First-principles data

MgCdS2 (P2/m, no. 10) / r2SCAN+rVV10 / theoretical density 3.41 g/cm^3 / cohesive energy of the solid 3.50 eV atom⁻¹
Th2TiWN6 (R3, no. 146), no spin / r2SCAN / shear modulus μ 75.9 GPa / tensile modulus 201 GPa
MgIn2SnTe4 (I-42m, no. 121) / r2SCAN+rVV10 / net magnetization 0.00 μB per atom
GeWO5 (P21/c) / r2SCAN+rVV10 / theoretical density 7.72 g/cm^3 / signed distance to the hull of all other phases (positive above) 59 meV/atom / cohesive energy of the solid 5.90 eV atom⁻¹
InOsO4 (P21212, no. 18) / r2SCAN / B0 205 GPa
Ba3YWAs5 (P21/c, no. 14) / r2SCAN / calculated lowest direct bandgap 0.88 eV
MoTe (C2/m, no. 12) / r2SCAN+rVV10 / theoretical density 7.04 g/cm^3 / signed distance to the hull of all other phases (positive above) 4 meV/atom / cohesive energy of the solid 4.50 eV atom⁻¹ / N(EF) 0.36 per eV per atom
CuSeS3 (P1, no. 1) / r2SCAN+rVV10 / calculated bandgap 0.00 eV
Al5RuO9 (P321) / r2SCAN / average volume per atom 8.8 Å^3/atom
CuNi4O5 (C2/m, no. 12) / r2SCAN+U / average volume per atom 9.2 Å^3/atom
Li(CF4)2(PF6) (P-1, no. 2) / r2SCAN+rVV10 / E_f -2.44 eV atom⁻¹
YAl3S6 (Cc, no. 9) / r2SCAN+rVV10 / E_f -1.44 eV atom⁻¹
KTlHg2Te4 (I-42m, no. 121) / r2SCAN+rVV10 / average volume per atom 35.4 Å^3/atom
Ba3Mg4Cd2Bi6 (C2/m) / r2SCAN / net magnetization 0.00 μB per atom
MgFeMoO4 (Imm2, no. 44) / HSE06 / maximum local magnetic moment 3.79 μ_B / volume magnetization μ0M 0.00 T
Y2ZnRuO6 (P21/m, no. 11) / HSE06 / calculated lowest direct bandgap 1.69 eV / theoretical density 5.98 g/cm^3
Na2HfS3 (C2/m, no. 12) / r2SCAN / E_f -1.72 eV atom⁻¹
ZrSnSe3 (Pnma, no. 62) / r2SCAN / B0 20 GPa
CaFe3Sn4 (Fmmm, no. 69), double counting: fixed, bands: r2scan, kelvin: 600 / r2SCAN+DMFT at 600 K with a fixed double counting, paramagnetic / DMFT bandgap Eg in the PM phase 0.0 eV / largest long-lived local moment along one axis in paramagnetic DMFT 1.76 μ_B / largest single-axis instantaneous local moment from dynamical mean-field theory 2.32 μ_B
IrMoO6 (P21/c), (101) surface / r2SCAN / E_vac − EF 7.05 eV
ZnSc2S4 (P4/mmm) / r2SCAN / B0 92 GPa
LiMnRhO4 (P3121, no. 152) / r2SCAN+U / calculated lowest direct bandgap 0.96 eV
Suzuki phase Li6MgF8 / r2SCAN / B0 62 GPa
Li4Hg2O3 (C2/m, no. 12) / r2SCAN / theoretical density 6.63 g/cm^3 / signed distance to the hull of all other phases (positive above) 33 meV/atom / cohesive energy of the solid 3.20 eV atom⁻¹